With HSE06 ΔSCF on r2SCAN+rVV10 geometries, we obtain for a C atom (in a molecule with no bond to the surface; bonded to 2 H, C and P; one of 3 alike) of intact adsorbed PEt3 on α-cristobalite SiO2(101) with 4.9 single silanols per nm² (coverage 0.61 per nm²) (remark: its lab check passed, but had no case like this) a C 1s core-level binding energy (CLBE, from the surface's pre-adsorption vacuum level, aligned to one measured peak) of 290.33 eV.
Calculations on a C atom (bonded to 2 H, O and C; one of 4 alike) of intact adsorbed Si(OEt)4 on bare Cu(111) surface (areal coverage of 0.67 per square nanometer) with r2SCAN ΔSCF on r2SCAN+rVV10 geometries (remark: its lab check passed, but had no case like this) yield a binding energy of the C 1s photoemission line (zero at the Fermi level, calibrated using one measured line) of 286.71 eV.